Simulation summary

Crystal	Space group	Case	Method	Result
ordered Ge0.25Si0.75	#156	-	GFN1-xTB (tight binding)	C44 31.95 GPa; νH 0.283; empirically estimated Vickers hardness 6.207 GPa; longitudinal sound speed in the polycrystalline material 6.856 km/s; polycrystalline shear wave velocity 3.773 km/s; Debye temperature from elastic wave velocities 443.1 K
AgF12LiSb2	#166	-	PET-MAD-S 1.6+D3(BJ) (machine-learned potential)	cell volume per atom 17 Å3/atom
Ni4P3S5	R3	-	MACE-MPA-0 (machine-learned potential)	C44 66.99 GPa; νH 0.259; longitudinal sound speed in the polycrystalline material 6.316 km/s; polycrystalline shear wave velocity 3.602 km/s; Debye temperature from elastic wave velocities 487.6 K
In2Zn	#140	+2.4% uniaxial strain along [001]	AM05	average DOS within approximately ±0.2 eV of the Fermi level 0.359 states/eV per atom